Computed values

With r2SCAN+rVV10, we obtain for Rb4SnCl6 (R-3c, #167) a shear modulus of 10 GPa and a Young modulus of 25 GPa.
Calculations on TaTeS (P21/m) with r2SCAN+rVV10 yield a shear modulus of 22 GPa and a Young modulus of 56 GPa.
Calculations on Er4Sb3Se (R-3m, #166) with r2SCAN+rVV10 yield a shear modulus of 47 GPa and a Young modulus of 116 GPa.
Calculations on Zr3GaO (Cmcm, #63) with r²SCAN yield a shear modulus of 77 GPa and a Young modulus of 199 GPa.
With r²SCAN, we obtain for W3Mn3B4 (Amm2, #38) a shear modulus of 196 GPa and a Young modulus of 474 GPa.
Calculations on ZnAu2F8 (P21/c, #14) with r2SCAN+rVV10 yield a shear modulus of 18 GPa and a Young modulus of 46 GPa.
With r²SCAN, we obtain for CuPtS2 (Pmna, #53) a shear modulus of 23 GPa and a Young modulus of 64 GPa.
With r²SCAN, we obtain for Zr2CoGe2 (C2/m) a shear modulus of 89 GPa and a Young modulus of 222 GPa.